Calculated properties

Formula, Theory, Valence band offset Ev(BaSnO3) − Ev(HfSiO4) [eV], Conduction band offset Ec(BaSnO3) − Ec(HfSiO4) [eV]
BaSnO3(100)/HfSiO4(110) heterointerface, r2SCAN+rVV10 with HSE06 band edges, 0.768, -3.94